Simulation summary

According to SCAN+rVV10, Hf substituting for Zr in Zr3PtNiAuZn3 [P3] (1 in 9) has a D(E) averaged from about 0.4 eV below to about 0.4 eV above EF of 0.543 states/eV per atom. According to DFT-r2SCAN, the (010) surface plane of orthorhombic Ta-Mo-Rh compound Ta3Mo2Rh [Cmmm] (20.1 Å thick layer) has a surface formation energy of 3.3 J/m^2. According to DFT-r2SCAN, the neutral Va_Ta defect in cubic Ta-V-Ru-Al compound TaVRuAl [F-43m] (32-site supercell) (remark: doubtful: the moment doesn't fit the electron count, so bands are partly filled on this k-mesh) has a total spin magnetic moment of the cell of 19.17 Bohr magnetons and a max. atomic spin moment ms of 2.198 Bohr magnetons. At the SOGGA level, the (100) surface plane of tetragonal Pt-Cu-Zn compound Pt2CuZn [I4/mmm] (9.9 Å thick layer) (remark: doubtful: it includes the strain energy of another functional's geometry) shows a surface formation energy of 2.1 J/m^2. According to DFT-HSE06, rhombohedral Cs2Rb3CuSb2 (cesium rubidium copper antimonide) [R3m] has an average volume per atom of 42 Å³ per atom. At the DFT-PBEsol level, monoclinic BaMoW2Se3 (barium molybdenum tungsten selenide) [P21/m] shows a ΔEf of -0.7 eV atom⁻¹. According to DFT-PBEsol, the Mn_Ni defect (site 2 of 2) in tetragonal Co-Pt-Ni-Cu compound CoPt4Ni2Cu [P4mm] (25% Mn doping) has an a of 2.694 angstrom, a unit cell dimension c of 14.42 angstrom, an avg. dopant–NN distance (12 neighbors) of 2.645 angstrom and a relative change in volume per atom of 0.752 %. At the MS1 level, a neutral Al-on-Fe antisite in NbMnFeAl [F-43m] (32-atom cell) shows a D(E) averaged from about 0.4 eV below to about 0.4 eV above EF of 0.726 states/eV per atom, a spin polarisation near the Fermi level of -50.28 %, a total spin magnetic moment of the cell of 5.925 Bohr magnetons and a max. atomic spin moment ms of 0.801 Bohr magnetons. According to SCAN+rVV10, monoclinic Ti2TaCrN3 (titanium tantalum chromium nitride) [C2/m] has a D(E) averaged from about 0.4 eV below to about 0.4 eV above EF of 0.450 states/eV per atom, a spin polarisation near the Fermi level of -0.04 % and a max. atomic spin moment ms of 2.185 Bohr magnetons. According to r2SCAN+D3(BJ), the Sb_Se defect (site 2 of 4) in monoclinic TiHf2TaSe8 (titanium hafnium tantalum selenide) [P2/m] (site fraction 1/16) has a D(E) averaged from about 0.4 eV below to about 0.4 eV above EF of 0.311 states/eV per atom. At the DFT-r2SCAN level, tetragonal YScSi (yttrium scandium silicide) [I4/mmm] shows an average volume per atom of 23 Å³ per atom. According to DFT-r2SCAN, rhombohedral Y-Pd compound Y3Pd2 [R-3] has a D(E) averaged from about 0.4 eV below to about 0.4 eV above EF of 0.951 states/eV per atom.